* gaseous InF2(CH3): RPBE//r2SCAN+rVV10 (remark: only r2SCAN+rVV10 has a lab check's verdict) dimerisation energy (per dimer, negative if bound) -1.46 eV
* gaseous GaF(OCH3)2: rev-vdW-DF2//r2SCAN+rVV10 (remark: only r2SCAN+rVV10 has a lab check's verdict) dimerisation energy (per dimer, negative if bound) -1.98 eV